Simulation summary

Crystal; Symmetry; Functional; Result
rubidium manganese oxide (Rb3Mn2O4); C2, no. 5; r2SCAN+rVV10; volume per atom 18.6 A^3/atom
titanium nickel germanide (Ti4Ni5Ge4); P-43m, no. 215; PBE; formation energy from the elements -0.60 eV atom⁻¹